Computed values

Task: estimate the r2SCAN+U result for KFe2Ge4O11(OH) (P-1).
Answer: volume 10.8 Å³/atom

Task: estimate the DFT-r2SCAN result for monoclinic ZrO2 (P21/c).
Answer: Debye mean of the sound speeds 4.39 km/s, highest sound speed in any direction 8.39 km/s, lowest sound speed in any direction 3.15 km/s, acoustic impedance of a polycrystal 42.4 MRayl and least lattice thermal conductivity at 300 K by Cahill's model 1.30 W/(m K)

Task: estimate the DFT-r2SCAN result for thallium(III) oxide (R-3).
Answer: magnetic moment 0.00 μB/atom

Task: estimate the the learned potential PET-OMATPES, at its own relaxed structure and not DFT's result for HgWI6 (P-1).
Answer: volume in a learned potential, at its own relaxed structure 50.50 Å³ per atom, formation energy in a learned potential, at its own relaxed structures -0.228 eV per atom and energy above rivals in a learned potential, at its own relaxed structures 17 meV per atom